Simulation summary

tetragonal Hf2Mg (space group I4/mmm) by r²SCAN => shortest Hf–Hf distance 3.03 Å, shortest Mg–Mg distance 3.06 Å
monoclinic In6ZnAu10 (space group C2/m) by r²SCAN => distance between the nearest gold and zinc atoms 2.57 Å, distance between the nearest gold and indium atoms 2.72 Å, shortest Au–Au distance 2.78 Å
Ti2WB6 (space group P6/mmm) by r²SCAN => shortest B–B distance 1.74 Å, distance between the nearest titanium and boron atoms 2.37 Å, distance between the nearest tungsten and boron atoms 2.38 Å
tetragonal Zn8Cr (space group I4/mmm) by r²SCAN => shortest Zn–Zn distance 2.68 Å, distance between the nearest chromium and zinc atoms 2.73 Å